DFT results

Crystal, Symmetry, System, Theory, Remark, Result
H-covered Si(001)-2×1, -, "reaction BCl3(g) + H* → BCl2* + HCl(g) (exchange with a surface group; the two bonds swap partners) at a surface Si atom, in-plane supercell area 2.36 nm²", RPBE//r²SCAN+rVV10, not checked against measurements, "activation energy from the adsorbed state 1.75 eV; apparent activation energy (TS relative to the separated reactants) 1.95 eV; reverse activation barrier measured from the adsorbed final state 0.93 eV; overall reaction barrier, maximum energy rise from any state to a subsequent state, including product desorption 1.95 eV"
a-TiO₂ with a surface OH coverage of 4.1 per nm², -, "reaction O-H* + Hf(NMe2)4 → O-Hf(NMe2)3* + HNMe2 (Hf(NMe2)4 = tetrakis(dimethylamido)hafnium) at a full inhibitor layer of butanethiol (bound by BuSH + OH* → C4H9S* + H2O; 2.7 per nm²), less one molecule per cell,, 1.46 nm² surface unit cell, gas-phase pressure of 10 Pa", transition-state theory on rev-vdW-DF2//r²SCAN+rVV10, "not checked against measurements; from a constrained structure, not a true saddle; one patch of a glass that a learned potential made; the true top may be higher; with estimated vibrations", "Arrhenius activation energy of the surface reaction starting from the adsorbed state at 250 °C 0.36 eV; log10 of the forward rate constant from the adsorbed state (s⁻¹) at 250 °C 9.6; base-10 logarithm of the reverse rate coefficient in s⁻¹ at 250 °C 4.5; base-10 logarithm of the reactive sticking coefficient, 250 °C 0.0"
2H-aluminum nitride, -, "carbon at an interstitial site, defect charge -2, conc. 1E20 cm-3, temp. 300 K, relaxation-time approx., w/o free-carrier scattering", HSE06 (partly with r²SCAN force constants) + T-matrix and Boltzmann transport, "the same calculation in r2SCAN missed its lab check on dopants that give free carriers; the defect's scattering is probably a little low; from a small supercell, whose images affect the defect strongly", upper cutoff frequency for 50% of the cumulative phonon thermal conductivity 3.1 THz; MFP below which phonons contribute 50% of the lattice thermal conductivity 510 nm
calcium copper germanide (CaCu₂Ge₂), I4/mmm, -, r²SCAN + Boltzmann transport, this method missed its lab check, "ρa(673 K), phonon-limited 28.3 micro-ohm cm; ρph along the c axis at 673 K 17.2 micro-ohm cm; orientationally averaged phonon-limited resistivity at 673 K 23.3 micro-ohm cm"
O vacancy near the interface of m-HfO₂(001) on a-SiO₂, -, "interface 1, depth 3.4 Å into a-SiO₂, 2 silicon neighbors", HISS, one site in one model; a metastable level in HSE06; the same calculation in HSE06 missed its lab check, "E(+2/+1) − Ev, m-HfO₂ 3.20 eV; E(+1/0) − Ev, m-HfO₂ 2.75 eV"
hydroxylated m-ZrO₂(-111) slab carrying 4.5 bridging OH per nm², -, "reaction [C4H8O]H* + Hf(NMe2)4 → [C4H8O]Hf(NMe2)3* + HNMe2 (Hf(NMe2)4 = tetrakis(dimethylamido)hafnium) at a full inhibitor layer of butanal (bound by butanal + H* → C4H9O*; 3.0 per nm²), in-plane cell area 1.33 nm²", r²SCAN+rVV10, not checked against measurements, "reaction energy with the products still adsorbed, referenced to the separated reactants -1.18 eV; energy of the separated products relative to the separated reactants -0.44 eV"
an extra Al atom in amorphous MgSiO3, -, mean over cells' lowest sites, PBEsol on r²SCAN geometries, not checked against measurements; a learned potential made the glass; charge or spin leaves the guest in some cells, donor level (1+/0) above Ev 3.54 eV
[Cu(C₃H₅NO₂S)(H₂O)]⁻ dissolved in water, -, "distorted T-shaped, singlet, ligand bound by 1 amine N and 1 thiol S; ligand, in any protonation state: L-cysteinate", ωB97M-V/SMD//B3LYP-D4 with no outer waters, -, Wiberg bond index (WBI) for Cu–N(amine) 0.09; Wiberg bond order from Cu to the ligand's thiol S 0.39; Cu–OH₂ bond order (Wiberg) 0.14
cyclo[CH2CH2CHCHCH] adsorbed on Si-terminated NbSi2(10-12), -, -, rev-vdW-DF2, -, "net adsorbate charge (Bader partitioning of the electron density) -1.24 e; adsorbate-induced work function change, one adsorbate per 1.53 nm² -0.52 eV; top harmonic vibrational frequency of the adsorbed species 3002 1/cm"
Al-doped wurtzite Ga₀.₇₅Sc₀.₂₅N with Al on 50% of cation sites, -, "zero stress, one Al₂₄Sc₁₂Ga₁₂N₄₈ SQS supercell, coherent switching path through the planar layered-hexagonal structure", PBEsol, the same calculation in r2SCAN+rVV10 missed its lab check; real films switch at far lower fields, "forward-switching intrinsic Ec, from the steepest gradient of the energy–polarization path 17.8 MV/cm; ideal coercive field from the steepest point of the switching energy profile, backward 17.4 MV/cm"
beta-silicon nitride, P6₃/m, "nitrogen-site arsenic, N site type: 3 × Si at mean 1.74 Å, spin polarization 1 μB at q = -1 and 0 μB at q = -2, metastable minimum used for q = -2", HISS + one-dimensional multiphonon theory with HSE06 coupling, "one charge is never the lowest (negative U); such values missed their lab check badly, and real capture can be far faster", "direct multiphonon electron capture cross-section at 300 K, charge state -1 1e-18 cm²"
Si₂₇C₁₈O₄₅H₅₄ model of organosilicate glass (SiCOH) with a methyl-to-silicon ratio of 2:3, -, "reaction Si-O + H2S → Si-SH + H-O of one molecule with one Si-O bond, attack at the Si of one SiO3C1 unit, 1.63 Å bond taken as typical, leaving O shared by 2 Si with a bridging angle of 148°", rev-vdW-DF2 on r²SCAN+rVV10 geometries, the same calculation in r2SCAN+rVV10 missed its lab check on reaction energies; the glass is a bond-switching model, "reaction energy ΔE referenced to the isolated molecule and the bare glass, negative if favorable 0.76 eV"